Calculated properties

crystal, space group, system, method, workfunction [eV]
DyRh2Ge2, I4/mmm, "(001) surface, ending in half a plane of Dy over Ge", r2SCAN meta-GGA, 2.72
YPd2Ge2 (001) surface, No. 139, "Y-terminated, with Ge beneath", r2SCAN meta-GGA, 2.90
ScRuPdGa (100) surface, No. 216, "RuPd-terminated, with ScGa beneath", r2SCAN meta-GGA, 4.11
ScCuGe (11-21) surface, No. 189, "CuGe-terminated, with Sc beneath", r2SCAN meta-GGA, 3.92
Y3C4, P4/mnc, "(101) surface, ending in YC over C (out of YC), C and YC", r2SCAN meta-GGA, 2.47
Y5Rh2In4 (010) surface, No. 55, "terminated by half a plane of Y, with In beneath", r2SCAN meta-GGA, 3.39
orthorhombic CaFeO3 (001) surface, -, "terminated by 2 O, with O beneath", r2SCAN meta-GGA, 5.71
MgFeIr4Ga2, P4/mmm, "(100) surface, ending in MgIr2Ga over FeIr2Ga", r2SCAN meta-GGA, 4.59